Simulation summary

Crystal  Symmetry  System  Functional  Result
TiZn2Al5  C2/m  -2% biaxial strain in the (010) plane  r2SCAN  lattice parameter a 16.59 angstrom; lattice constant b 3.911 angstrom; cell parameter along the c axis 3.817 angstrom; D_calc 4.230 g cm⁻³; average nearest-neighbor distance ⟨dNN⟩ 2.595 angstrom; minimum distance from Al to its nearest neighbors 2.519 angstrom
CeSi  Pnma  -0.8% uniaxial strain along [010]  SevenNet-l3i5 (machine-learned potential)  ΔE vs. the undeformed cell 0.274 meV atom⁻¹; uniaxial stress σ (positive in tension) -0.474 GPa
H₃PO₄  Cm, No. 8  under 2 GPa  HSE06+D3  maximum first-shell bond length around hydrogen 0.987 angstrom; volume change -10.19 %
Ag₂CdGeS₃Se  Cm, No. 8  -  r2SCAN  computed min. direct gap 0.772 eV